Hf3PdNi2 in P4/mmm by r²SCAN → density of states within about 0.2 eV of the Fermi level 0.864 states/eV per atom, shear modulus (Hill average) 36.23 GPa, Young's modulus (Hill average) 101.1 GPa, elastic constant C11 197.2 GPa, elastic constant C12 136.5 GPa, elastic constant C13 143.9 GPa
monoclinic C2H6Cd in P21/c, #14 by rVV10 (remark: doubtful) → hole mass (harmonic mean over directions) 1.432 m_e
monoclinic ScY6BN8 in P2/m, #10 by MACE-MPA-0 (machine-learned potential) → volume 14 Å³ per atom
orthorhombic intermetallic RhPd3 in Pmmn, #59 by MACE-MPA-0 (machine-learned potential) → formation energy 0.1 eV per atom